TaRu2Ge [Fm-3m]
functional: r2SCAN
average DOS within approximately ±0.2 eV of the Fermi level: 1.320 states/eV per atom
mean magnitude of the group velocity on the Fermi surface: 1.944 10⁵ m/s
direction-averaged ωp: 3.712 eV
orientationally averaged ρλ figure of merit: 10.32 10⁻¹⁶ Ω m²

cubic Mg3Sr [Fm-3m, cubic]
functional: r2SCAN
remark: doubtful: the k-mesh, or the interpolation on it, may be too coarse
average DOS within approximately ±0.2 eV of the Fermi level: 0.590 states/eV per atom
mean magnitude of the group velocity on the Fermi surface: 5.734 10⁵ m/s

SnGe9 [I-4m2]
functional: vdW-DF-cx
average DOS within approximately ±0.2 eV of the Fermi level: 0.053 states/eV per atom

Hg4SiGe3 [Pmm2]
functional: r2SCAN
average DOS within approximately ±0.2 eV of the Fermi level: 0.478 states/eV per atom

Ga3SbN3As [P3m1], on the lattice of Ga3AlN3As
functional: r2SCAN+SOC
average DOS within approximately ±0.2 eV of the Fermi level: 0.117 states/eV per atom

PdCu2Sn2 [P-6m2]
functional: HSE12s
average DOS within approximately ±0.2 eV of the Fermi level: 0.221 states/eV per atom

cubic CoCrSiTi [F-43m, cubic], using the CrMnCoSi cell parameters
functional: r2SCAN
remark: doubtful: a control may not isolate what it is meant to, or may not be quite as described
average DOS within approximately ±0.2 eV of the Fermi level: 1.023 states/eV per atom
mean magnitude of the group velocity on the Fermi surface: 1.395 10⁵ m/s
spin polarization around the Fermi energy: -99.68 %
largest local spin magnetic moment μ_spin: 0.959 Bohr magnetons

tetragonal Ga2ZnZr [P4/mmm, tetragonal], under 1.5 GPa
functional: LDA (VWN)
average DOS within approximately ±0.2 eV of the Fermi level: 0.251 states/eV per atom
mean magnitude of the group velocity on the Fermi surface: 8.812 10⁵ m/s